* Sc2InGaO6 (R3), +2% biaxial strain in the (11-20) plane: DFT (PBEsol) strain energy per atom 7.411 meV atom⁻¹, mean biaxial stress (tension positive) 5.122 GPa
* SnGe$_{3}$ (P3m1), under +3% shear between [1-100] and [11-20]: PET-MAD-S 1.6 (machine-learned potential) strain energy per atom 2.037 meV atom⁻¹, stress in shear 0.869 GPa
* Sn$_{2}$Ge$_{3}$ (R-3m), ε$_{biax}$ = +1.6% in the (0001) plane, all other strains zero: PET-OMat-S (machine-learned potential) strain energy per atom 5.354 meV atom⁻¹, mean biaxial stress (tension positive) 1.768 GPa
* NaGe$_{5}$ (P-42$_{1}$m), -1% [110] uniaxial strain: DFT-LDA (remark: doubtful) strain energy per atom 0.969 meV atom⁻¹